rev-vdW-DF2 predicts that the reaction Ru(PhEt)(chd)(g) + 28 H2O(g) → Ru(s) + 14 CO2(g) + 37 H2(g) (PhEt: ethylbenzene, chd: 1,3-cyclohexadiene) (remark: this method missed its lab check, putting depositions too far uphill) has an electronic energy of reaction of 12.92 eV, a reaction free energy at 200 °C with each gas at 1 bar of -4.93 eV, a reaction free energy at 300 °C with each gas at 1 bar of -7.28 eV and a reaction free energy at 400 °C with each gas at 1 bar of -9.74 eV.
rev-vdW-DF2 gives the reaction Mo(N(CH3)2)4(g) + 2 BH3(g) → Mo(s) + 2 BH2N(CH3)2(g) + 2 CH2NH(g) + 2 CH4(g) (remark: this method missed its lab check, putting depositions too far uphill) an electronic energy of reaction of -3.97 eV, a reaction free energy at 200 °C with each gas at 1 bar of -6.04 eV, a reaction free energy at 300 °C with each gas at 1 bar of -6.48 eV and a reaction free energy at 400 °C with each gas at 1 bar of -6.90 eV.